Calculated properties

With rev-vdW-DF2//r2SCAN+rVV10, we obtain for the reaction AlCl3 → AlCl2* + Cl* at a full inhibitor layer of (dimethylamino)trimethylsilane (bound by SiMe3(NMe2) → SiC5H14N* + ½ H2; 2.0 per nm²), less one molecule per cell, on bare W(110) (1.48 nm² cell) (remark: not checked against measurements) a transition-state energy (relative to the separated reactants) of -2.79 eV, an activation barrier (from the adsorbed state) of 0.07 eV and a reaction energy (from the separated reactants to the adsorbed products) of -2.84 eV.
With a collision-limit estimate on r2SCAN-D4//PBE0-D3(BJ), we obtain for the gas-phase reaction SbCl2(OH) → SbCl2 + OH (remark: not checked against measurements) a log10 of an upper bound on the high-pressure rate constant in s⁻¹ (200 °C) of -20.6, a log10 of an upper bound on the high-pressure rate constant in s⁻¹ (300 °C) of -14.0 and a log10 of an upper bound on the high-pressure rate constant in s⁻¹ (400 °C) of -9.3.
With harmonic transition-state theory on r2SCAN+rVV10//rev-vdW-DF2, we obtain for the reaction NH3* + O* → NH2* + OH* on Ru(10-15) precovered with 8.9 O per nm² (cell cross-section 1.35 nm^2) (remark: the same calculation in rev-vdW-DF2 missed its lab check on clean surfaces' barriers; the layer rearranges into a higher form than its reference, and a lower one may exist; the search may have missed a lower arrangement of the layer) a log10 of the forward rate constant in s⁻¹ (200 °C, per site at unit coverages) of 1.3, a log10 of the forward rate constant in s⁻¹ (300 °C, per site at unit coverages) of 3.4, a log10 of the forward rate constant in s⁻¹ (400 °C, per site at unit coverages) of 4.9 and a log10 of the backward rate constant in s⁻¹ (300 °C, per site at unit coverages) of 4.0.
Calculations on the reaction SiH2Cl2(g) → SiHCl2* + H* (dissociative adsorption) at the two atoms of one dimer (bare Si and bare Si) on clean Si(001)-2×1 with −1.5% in-plane biaxial strain (periodic surface cell, 2.29 nm²) with transition-state theory on r2SCAN+rVV10 (remark: this method missed its lab check on barriers) yield a log10 of the rate of crossing the barrier in s⁻¹ (from the gas at 1 Torr, per free site, 400 °C) of 2.4, a log10 of the rate of crossing the barrier in s⁻¹ (from the gas at 1 Torr, per free site, 600 °C) of 2.2, a log10 of the rate of crossing the barrier in s⁻¹ (from the gas at 1 Torr, per free site, 800 °C) of 2.1, a log10 of the rate of crossing the barrier in s⁻¹ (from the gas at 1 Torr, per free site, 1000 °C) of 2.1, a log10 of the rate constant of crossing the barrier in s⁻¹ (from the adsorbed state, 400 °C) of 10.1 and a log10 of the rate constant of crossing the barrier in s⁻¹ (from the adsorbed state, 600 °C) of 10.5.
With r2SCAN+rVV10, we obtain for adsorbed GeBr4 on alpha-cristobalite SiO2(101), 4.9 single SiOH/nm² (coverage 0.61 × 10¹⁴ cm⁻², molecular state) a shortest hydrogen bond (O-H···Br, from the surface's H to the acceptor) of 2.48 Å and a largest change in Br-Ge bond length on adsorption of 0.025 Å.
Calculations on the gas-phase reaction Si(NMe2)3(OtBu) → Si(NMe2)2(OtBu) + NMe2 with PBE0-D3(BJ) yield a Si-N distance to the leaving ligand in the reactant of 1.719 Å, a total Wiberg-Mayer bond order to the leaving ligand of 0.82, a relaxed force constant of the bond that breaks of 418 N/m, a Bader charge on the leaving ligand in the reactant of -0.79 e and an electronic dissociation energy to unrelaxed fragments of 419 kJ/mol.
Calculations on the 1/2[1 -1 1](3 1 0) antiphase boundary in CsCl-type NiAl with LAK + Landauer transport (remark: the same calculation in r2SCAN missed its lab check on pure metals' clean boundaries) yield a specific resistance of 0.328 fΩ m², a mean electron reflection probability of 24.6 % and a Landauer conductance per area of 0.7513 ×10¹⁵ S/m².
Calculations on gaseous AlCl2 with ωB97M-V//ωB97X-D3(BJ) yield a ground-state spin multiplicity of 2.
With RPBE-D3//r2SCAN+rVV10, we obtain for ZrCl4 adsorbed on GaN(0001), with OH on three in four of the top Ga atoms and H2O on the rest (coverage 0.95 per nm², intact) (remark: not checked against measurements; partly dissociated, with a bond stretched by over 18%; the slab has an unscreened polarization field; the surface is metastable, as it has a lower form; at best metastable, as a reacted form is lower in r2SCAN+rVV10) an adsorption energy (negative if bound) of -1.22 eV.
Calculations on the etch step *TiCl2 + HCl(g) → *TiCl2-Cl + H (on 1 O) (HCl splitting its H-Cl bond) on chlorinated (110) surface of rutile TiO2 bearing 2.6 Cl/nm² at terminal sites and 2.6 Cl/nm² at bridging sites (site with one Ti initially coordinated to four O (1.83, 1.84, 1.96, 2.01 Å) and two Cl (2.47, 2.50 Å), 1.15 nm² surface cell) with ωB97M-V//r2SCAN+rVV10 (remark: not checked against measurements; includes the strain of a crowded layer; sensitive to the slab's thickness) yield an adsorption energy before reaction (negative if bound) of -0.57 eV.
Calculations on Pd at the B position (Pd_B) in h-boron nitride with r2SCAN+rVV10 with HSE06 band edges (remark: less sure for a partly filled d or f shell; an unsure finite-size correction; the host's gap may be too narrow) yield a transition level above valence band (-2/-3) of 5.04 eV and a transition level below conduction band (-2/-3) of 0.47 eV.
With transition-state theory on r2SCAN+rVV10, we obtain for the reaction RuCp2 → C10H9Ru* + H* (by C-H scission, on the surface's metal atoms; RuCp2 = bis(cyclopentadienyl)ruthenium) at a full inhibitor layer of 3-hexyne (bound by hexyne → C6H9* + ½ H2; 2.8 per nm²) on clean TiN (100) facet (10 Pa gas pressure, 1.78 nm² cell) (remark: not checked against measurements; a higher saddle may lie on the way; an unconfirmed saddle; its electronic state is in doubt; with estimated vibrations) a Arrhenius activation energy of the reaction from the adsorbed state (250 °C) of 2.73 eV, a log10 of the prefactor of the reaction from the adsorbed state in s⁻¹ (250 °C) of 12.8 and a log10 of the rate constant of the reaction from the adsorbed state in s⁻¹ (250 °C) of -13.6.
With HSE06 ΔSCF on r2SCAN+rVV10 geometries, we obtain for a surface Al atom (bonded to 3 O, and to O of the adsorbate; 0.4 Å above the adsorbate-free surface's top heavy atom) beside reacted acetylacetone (enol) (split into C5H7O2 (on Al) and H (on O)) on Al2O3(0001) (α phase, clean surface) (coverage = 0.73/nm2) (remark: its calibration, in a metal, may not carry over; other products may be lower) a core-level Al 2p3/2 binding energy (from the vacuum level of the adsorbate-free surface, calibrated to one measured line) of 78.54 eV.
With HSE06, we obtain for an adatom of Ni on free-standing monolayer 1T-PtSe2 (remark: such sites, shapes and spins missed their lab check) a distance from the Ni atom to its nearest neighbour, Se (charge -1) of 2.32 Å, a height of the Ni atom above the sheet's outer atomic plane (charge -1) of 0.35 Å and a Bader charge of the Ni atom (charge -1) of 0.45 e.
Calculations on anatase TiO2 with 3 Hf for Ti in 8 formula units (one quasi-random cell, stress-free, space group P2) with r2SCAN+rVV10 (remark: not checked against measurements) yield a shortest lattice constant of 3.849 Å, a middle lattice constant of 3.849 Å, a longest lattice constant of 9.953 Å, a volume per formula unit of 36.87 Å³ and a largest displacement from an ideal site of 0.12 Å.
Calculations on a C atom (bonded to 3 H and C) of intact adsorbed EtOH on bare Cu(100) (coverage 0.99 per nm²) with r2SCAN+rVV10 yield a shortest bond length C-H of 1.09 Å, a longest bond length C-H of 1.10 Å, a bond length C-C of 1.50 Å and a height above the adsorbate-free surface's top heavy atom of 3.3 Å.